Calculations on NO on the 2×1 reconstructed Si(100) surface terminated by one Cl per dimer atom (molecular adsorbate, areal density 0.85 nm⁻²) with r2SCAN+rVV10 (remark: the gap nearly closes, so it's sensitive to the cell and method; at best metastable, as a reacted form is lower in r2SCAN+rVV10) yield a deformation energy of the surface of 0.00 eV, a deformation energy of the adsorbate of 0.00 eV, an interaction energy of the deformed adsorbate and surface of -0.11 eV, a nonlocal dispersion term of the adsorption energy of -0.07 eV, a zero-point energy change on adsorption of 0.01 eV and a highest harmonic wavenumber of the adsorbate of 1926 cm-1. Calculations on Hf(OMe)4 adsorbed on bare W(110) (molecular adsorbate, areal density 0.88 nm⁻²) with r2SCAN+rVV10 yield a deformation energy of the surface of 0.55 eV, a deformation energy of the adsorbate of 3.26 eV, an interaction energy of the deformed adsorbate and surface of -7.54 eV and a nonlocal dispersion term of the adsorption energy of -0.98 eV. Calculations on OH(ads) on TiN(111) with NH termination, one NH on every next nitrogen lattice site (molecular adsorbate, areal density 1.08 nm⁻²) with r2SCAN+rVV10 (remark: an idealized termination; a bond of the surface opens) yield a deformation energy of the surface of 2.86 eV, a deformation energy of the adsorbate of 0.01 eV, an interaction energy of the deformed adsorbate and surface of -5.81 eV, a nonlocal dispersion term of the adsorption energy of 0.02 eV, a zero-point energy change on adsorption of 0.09 eV and a highest harmonic wavenumber of the adsorbate of 3900 cm-1. Calculations on HfCl4 precursor or reactant on an unpassivated cubic TaN (100) surface, distorted (molecular adsorbate, areal density 0.65 nm⁻²) with r2SCAN+rVV10 (remark: the thin slab distorts; the surface is metastable, as it has a lower form) yield a deformation energy of the surface of 1.15 eV, a deformation energy of the adsorbate of 2.98 eV, an interaction energy of the deformed adsorbate and surface of -8.36 eV, a nonlocal dispersion term of the adsorption energy of -0.82 eV, a zero-point energy change on adsorption of 0.04 eV and a highest harmonic wavenumber of the adsorbate of 307 cm-1. With r2SCAN+rVV10, we obtain for atomic fluorine on an amorphous HfO2 surface with 6.7 OH groups per nm² (surface concentration 0.84E14 cm-2) (remark: one small patch, and a learned potential made the glass) a deformation energy of the surface of 2.08 eV, an interaction energy of the deformed adsorbate and surface of -5.03 eV, a nonlocal dispersion term of the adsorption energy of -0.07 eV, a zero-point energy change on adsorption of 0.05 eV and a highest harmonic wavenumber of the adsorbate of 514 cm-1. With r2SCAN+rVV10, we obtain for H2S on a Ge(100)-(2×1) slab whose dimers each hold one SH and one H, with all SH on the same side of the row (molecular adsorbate, areal density 0.78 nm⁻²) a deformation energy of the surface of 0.02 eV, a deformation energy of the adsorbate of 0.00 eV, an interaction energy of the deformed adsorbate and surface of -0.28 eV, a nonlocal dispersion term of the adsorption energy of -0.13 eV, a zero-point energy change on adsorption of 0.04 eV and a highest harmonic wavenumber of the adsorbate of 2648 cm-1. With r2SCAN+rVV10, we obtain for HCHO adsorbed on the hydroxylated α-Al2O3 (0001) surface (15.3 bridging OH nm⁻²) (molecular adsorbate, areal density 0.73 nm⁻²) a deformation energy of the surface of 0.09 eV, a deformation energy of the adsorbate of 0.03 eV, an interaction energy of the deformed adsorbate and surface of -0.64 eV, a nonlocal dispersion term of the adsorption energy of -0.15 eV, a zero-point energy change on adsorption of 0.08 eV and a highest harmonic wavenumber of the adsorbate of 2976 cm-1. With r2SCAN+rVV10, we obtain for AlCl3 adsorbed on bare rutile GeO2(110) (coverage 0.93 per nm², intact) a deformation energy of the surface of 2.18 eV, a deformation energy of the adsorbate of 3.00 eV, an interaction energy of the deformed adsorbate and surface of -7.88 eV, a nonlocal dispersion term of the adsorption energy of -0.54 eV, a zero-point energy change on adsorption of 0.04 eV and a highest harmonic wavenumber of the adsorbate of 604 cm-1. Calculations on SiMe3(OEt) adsorbed on amorphous SiO2 with 2.1 OSiMe3 and 2.1 OH per nm² (coverage 0.69 per nm², intact) with r2SCAN+rVV10 (remark: one small patch, and a learned potential made the glass; the surface is metastable, as it has a lower form) yield a deformation energy of the surface of 0.21 eV, a deformation energy of the adsorbate of 0.02 eV, an interaction energy of the deformed adsorbate and surface of -1.25 eV and a nonlocal dispersion term of the adsorption energy of -0.54 eV. With r2SCAN+rVV10, we obtain for octafluorocyclobutane adsorbed on AlN(0001), with NH2 on three in four of the top Al atoms and NH3 on the rest (coverage 1.00 per nm², intact) (remark: the slab has an unscreened polarization field) a deformation energy of the surface of 0.01 eV, a deformation energy of the adsorbate of 0.01 eV, an interaction energy of the deformed adsorbate and surface of -0.42 eV and a nonlocal dispersion term of the adsorption energy of -0.27 eV. With r2SCAN+rVV10, we obtain for NH2 on clean amorphous InGaZnO4 (molecular adsorbate, areal density 0.86 nm⁻²) (remark: the gap nearly closes, so it's sensitive to the cell and method; one small patch, and a learned potential made the glass) a deformation energy of the surface of 1.96 eV, a deformation energy of the adsorbate of 0.01 eV, an interaction energy of the deformed adsorbate and surface of -3.44 eV, a nonlocal dispersion term of the adsorption energy of -0.10 eV, a zero-point energy change on adsorption of 0.21 eV and a highest harmonic wavenumber of the adsorbate of 3538 cm-1. With r2SCAN+rVV10, we obtain for adsorbed AlCl3 on bare Ru(0001) (molecular adsorbate, areal density 0.99 nm⁻²) (remark: at best metastable, as a reacted form is lower in r2SCAN+rVV10) a deformation energy of the surface of 0.10 eV, a deformation energy of the adsorbate of 1.80 eV, an interaction energy of the deformed adsorbate and surface of -4.55 eV, a nonlocal dispersion term of the adsorption energy of -0.54 eV, a zero-point energy change on adsorption of 0.01 eV and a highest harmonic wavenumber of the adsorbate of 526 cm-1. Calculations on CHF3 adsorbed on hydroxylated hexagonal La2O3(0001), with 10.0 OH per nm² (coverage 0.83 per nm², intact) with r2SCAN+rVV10 (remark: one of several forms of this termination; the surface is metastable, as it has a lower form) yield a deformation energy of the surface of 0.05 eV, a deformation energy of the adsorbate of 0.01 eV, an interaction energy of the deformed adsorbate and surface of -0.53 eV, a nonlocal dispersion term of the adsorption energy of -0.22 eV, a zero-point energy change on adsorption of 0.02 eV and a highest harmonic wavenumber of the adsorbate of 3111 cm-1. Calculations on Mo(NtBu)2(NMe2)2 adsorbed on Mo(110), with half a layer of O in threefold hollows (2×1) (molecular adsorbate, areal density 0.55 nm⁻²) with r2SCAN+rVV10 yield a deformation energy of the surface of 0.55 eV, a deformation energy of the adsorbate of 1.80 eV, an interaction energy of the deformed adsorbate and surface of -4.92 eV and a nonlocal dispersion term of the adsorption energy of -1.40 eV. With r2SCAN+rVV10, we obtain for AlMe2Cl adsorbed on fluorinated anatase TiO2(001), with 4.7 terminal F per nm² (molecular adsorbate, areal density 0.78 nm⁻²) (remark: the real surface's reconstruction is left out) a deformation energy of the surface of 1.30 eV, a deformation energy of the adsorbate of 0.80 eV, an interaction energy of the deformed adsorbate and surface of -3.75 eV and a nonlocal dispersion term of the adsorption energy of -0.35 eV. With r2SCAN+rVV10, we obtain for adsorbed CF on bare Co(0001) (molecular adsorbate, areal density 1.19 nm⁻²) a deformation energy of the surface of 0.14 eV, a deformation energy of the adsorbate of 0.04 eV, an interaction energy of the deformed adsorbate and surface of -4.91 eV, a nonlocal dispersion term of the adsorption energy of -0.17 eV, a zero-point energy change on adsorption of 0.08 eV and a highest harmonic wavenumber of the adsorbate of 1192 cm-1. Calculations on atomic chlorine on the bare InP(110) surface (surface concentration 0.68E14 cm-2) with r2SCAN+rVV10 yield a deformation energy of the surface of 0.91 eV, an interaction energy of the deformed adsorbate and surface of -3.44 eV, a nonlocal dispersion term of the adsorption energy of -0.10 eV, a zero-point energy change on adsorption of 0.03 eV and a highest harmonic wavenumber of the adsorbate of 325 cm-1. With r2SCAN+rVV10, we obtain for bis(N,N'-diisopropylacetamidinato)nickel adsorbed on bare NiSi(010), in the setting Pnma, whose b is the shortest axis (molecular adsorbate, areal density 0.44 nm⁻²) (remark: partly dissociated, with a bond stretched by over 18%; the thin slab distorts; the surface is metastable, as it has a lower form) a deformation energy of the surface of 0.28 eV, a deformation energy of the adsorbate of 3.35 eV, an interaction energy of the deformed adsorbate and surface of -7.42 eV and a nonlocal dispersion term of the adsorption energy of -1.55 eV. With r2SCAN+rVV10, we obtain for CF4 on bare CoSi2(111) terminated by a Si-Co-Si trilayer (molecular adsorbate, areal density 0.91 nm⁻²) a deformation energy of the surface of 0.00 eV, a deformation energy of the adsorbate of 0.00 eV, an interaction energy of the deformed adsorbate and surface of -0.18 eV, a nonlocal dispersion term of the adsorption energy of -0.14 eV, a zero-point energy change on adsorption of 0.01 eV and a highest harmonic wavenumber of the adsorbate of 1240 cm-1. With r2SCAN+rVV10, we obtain for TiCl4 adsorbed on fluorinated β-Ga2O3(010), with 2.9 terminal F and 8.7 bridging F per nm² (coverage 0.73 per nm², intact) (remark: the surface is metastable, as it has a lower form) a deformation energy of the surface of 0.61 eV, a deformation energy of the adsorbate of 0.70 eV, an interaction energy of the deformed adsorbate and surface of -2.81 eV, a nonlocal dispersion term of the adsorption energy of -0.45 eV, a zero-point energy change on adsorption of 0.03 eV and a highest harmonic wavenumber of the adsorbate of 500 cm-1. With r2SCAN+rVV10, we obtain for N2 adsorbate on β-phase Si3N4(0001) with 6.0 F and 6.0 NH per nm² (molecular adsorbate, areal density 0.67 nm⁻²) a deformation energy of the surface of 0.00 eV, a deformation energy of the adsorbate of 0.00 eV, an interaction energy of the deformed adsorbate and surface of -0.16 eV, a nonlocal dispersion term of the adsorption energy of -0.09 eV, a zero-point energy change on adsorption of 0.02 eV and a highest harmonic wavenumber of the adsorbate of 2430 cm-1. Calculations on (3-aminopropyl)triethoxysilane adsorbed on bare RuO2(110) (molecular adsorbate, areal density 0.85 nm⁻²) with r2SCAN+rVV10 (remark: the slab's magnetism is unchecked; the slab's magnetism is probably much exaggerated; at best metastable, as a reacted form is lower in r2SCAN+rVV10) yield a deformation energy of the surface of 0.24 eV, a deformation energy of the adsorbate of 0.80 eV, an interaction energy of the deformed adsorbate and surface of -5.03 eV and a nonlocal dispersion term of the adsorption energy of -1.23 eV. Calculations on atomic Cl adsorbed on GaN(0001), with NH2 on three in four of the top Ga atoms and NH3 on the rest (coverage 0.95 per nm²) with r2SCAN+rVV10 (remark: the slab has an unscreened polarization field) yield a deformation energy of the surface of 0.39 eV, an interaction energy of the deformed adsorbate and surface of -1.72 eV, a nonlocal dispersion term of the adsorption energy of -0.12 eV, a zero-point energy change on adsorption of 0.02 eV and a highest harmonic wavenumber of the adsorbate of 173 cm-1. Calculations on MoCl5 adsorbed at the bare (010) face of α-MoO3 (molecular adsorbate, areal density 0.77 nm⁻²) with r2SCAN+rVV10 (remark: the gap nearly closes, so it's sensitive to the cell and method) yield a deformation energy of the surface of 0.12 eV, a deformation energy of the adsorbate of 0.41 eV, an interaction energy of the deformed adsorbate and surface of -1.32 eV, a nonlocal dispersion term of the adsorption energy of -0.48 eV, a zero-point energy change on adsorption of 0.02 eV and a highest harmonic wavenumber of the adsorbate of 415 cm-1.